We ran r2SCAN on Pb3HgS4 (P4/mmm) and found that its mass density is 7.763 g/cm³, its avg. NN distance r_NN is 2.812 angstrom, its lattice parameter along the a axis is 4.183 angstrom, its lattice constant c is 11.62 angstrom and its mean bond length between the S site and its 6 nearest neighbours is 2.940 angstrom.
We ran HSE06+D3 on CCl3F3Pb (C2/m) and found that its mass density is 3.106 g/cm³, its avg. NN distance r_NN is 1.849 angstrom, its lattice parameter along the a axis is 13.06 angstrom, its unit-cell parameter b is 9.138 angstrom, its lattice constant c is 6.857 angstrom and its lattice parameter β (conventional cell) is 91.16 deg.
When Ag5Au3 (Amm2) is calculated with r2SCAN, the mass density is 13.49 g/cm³, the avg. NN distance r_NN is 2.888 angstrom, the lattice parameter along the a axis is 2.928 angstrom, the unit-cell parameter b is 5.830 angstrom, the lattice constant c is 16.30 angstrom and the mean first-shell distance at the Au site is 2.911 angstrom.
We ran r2SCAN on Al5BN5P (Cm) and found that its mass density is 3.128 g/cm³, its avg. NN distance r_NN is 1.824 angstrom, its lattice parameter along the a axis is 16.67 angstrom, its unit-cell parameter b is 3.169 angstrom, its lattice constant c is 4.962 angstrom and its lattice parameter β (conventional cell) is 91.80 deg.
When TiMnIr6 (P-6m2) is calculated with r2SCAN, the mass density is 18.46 g/cm³, the avg. NN distance r_NN is 2.690 angstrom, the lattice parameter along the a axis is 5.464 angstrom, the lattice constant c is 4.369 angstrom and the mean bond length between the Mn site and its 12 nearest neighbours is 2.707 angstrom.
We ran r2SCAN on Co7CuN2 (P4/mmm) and found that its mass density is 8.171 g/cm³, its avg. NN distance r_NN is 2.004 angstrom, its lattice parameter along the a axis is 3.720 angstrom, its lattice constant c is 7.404 angstrom and its mean first-shell distance at the Co site is 2.227 angstrom.
We ran r2SCAN on Pb7Si2C3 (Cm) and found that its mass density is 8.197 g/cm³, its avg. NN distance r_NN is 2.404 angstrom, its lattice parameter along the a axis is 12.83 angstrom, its unit-cell parameter b is 3.744 angstrom, its lattice constant c is 13.65 angstrom and its lattice parameter β (conventional cell) is 107.6 deg.
We ran r2SCAN on MgSc2Sn2 (P4/mbm) and found that its mass density is 5.005 g/cm³, its avg. NN distance r_NN is 2.877 angstrom, its lattice parameter along the a axis is 7.442 angstrom, its lattice constant c is 4.213 angstrom and its mean bond length between the Sn site and its 9 nearest neighbours is 2.994 angstrom.
We ran r2SCAN on TaRuCu3Pt (Cm) (Cm order with 33% unlike pairs) and found that its mass density is 13.63 g/cm³, its avg. NN distance r_NN is 2.467 angstrom, its lattice parameter along the a axis is 8.326 angstrom, its unit-cell parameter b is 5.083 angstrom, its lattice constant c is 8.246 angstrom and its lattice parameter β (conventional cell) is 111.2 deg.
When Si3O4 (Pbam) is calculated with r2SCAN, the mass density is 3.526 g/cm³, the avg. NN distance r_NN is 1.766 angstrom, the lattice parameter along the a axis is 6.855 angstrom, the unit-cell parameter b is 7.833 angstrom, the lattice constant c is 2.601 angstrom and the mean first-shell distance at the Si site is 1.878 angstrom.
When W3VCrN5 (R3m) is calculated with r2SCAN (remark: not the ground state), the mass density is 12.43 g/cm³, the avg. NN distance r_NN is 2.113 angstrom, the lattice parameter along the a axis is 2.869 angstrom, the lattice constant c is 40.73 angstrom and the mean bond length between the W site and its 6 nearest neighbours is 2.193 angstrom.
We ran r2SCAN+D3(BJ) on Mo4S6TeSe (Pm) and found that its mass density is 5.689 g/cm³, its avg. NN distance r_NN is 2.440 angstrom, its lattice parameter along the a axis is 5.587 angstrom, its unit-cell parameter b is 3.230 angstrom, its lattice constant c is 12.79 angstrom and its lattice parameter β (conventional cell) is 98.37 deg.
We ran PBEsol on MnZn4Sn (R3m) and found that its mass density is 7.666 g/cm³, its avg. NN distance r_NN is 2.661 angstrom, its lattice parameter along the a axis is 5.167 angstrom, its lattice constant c is 12.23 angstrom and its mean bond length between the Zn site and its 6 nearest neighbours is 2.555 angstrom.
We ran PBEsol on La2Pd4GaAl3 (P-4m2) and found that its mass density is 7.380 g/cm³, its avg. NN distance r_NN is 2.661 angstrom, its lattice parameter along the a axis is 4.409 angstrom, its lattice constant c is 9.888 angstrom and its mean first-shell distance at the Pd site is 2.521 angstrom.
We ran PBEsol on RuNiPtTi (F-43m) and found that its mass density is 12.24 g/cm³, its avg. NN distance r_NN is 2.608 angstrom, its lattice parameter along the a axis is 6.024 angstrom and its mean bond length between the Ti site and its 8 nearest neighbours is 2.608 angstrom.
We ran r2SCAN on antiperovskite Lu3AlC and found that its mass density is 8.857 g/cm³, its avg. NN distance r_NN is 2.560 angstrom, its lattice parameter along the a axis is 4.728 angstrom and its mean bond length between the Al site and its 12 nearest neighbours is 3.343 angstrom.